Computed values

hexagonal LiMoN2 (#194) by r²SCAN, from the Fermi surface -> mean plasma frequency 4.21 eV
hexagonal La2O11Ti4 (#173) by HSE06 -> calculated band gap 4.4 eV
InBi3 (R-3m) by r²SCAN+rVV10 -> volume 32 Å³/atom
orthorhombic BiTe2Y3 (#71) by Ziman's formula (on r²SCAN's electron-phonon coupling, with PBEsol's spin-orbit correction) -> rise of the phonon-limited resistivity with temperature at 300 K in r2SCAN, with any correction for spin-orbit coupling 0.345 % per K